r²SCAN gives La8IrRuZn6 (space group Cmmm) (at 2 GPa) an a of 7.302 Å, a lattice parameter b of 14.73 Å, a lattice constant c of 7.298 Å, a calculated density of 7.602 g cm⁻³, an average nearest-neighbour interatomic distance of 3.140 Å and a shortest Ru nearest-neighbour distance of 3.130 Å.
SevenNet-l3i5 (machine-learned potential) predicts that Ag8Pd (space group P-3m1) has an atomic volume of 17.7 Å³/atom.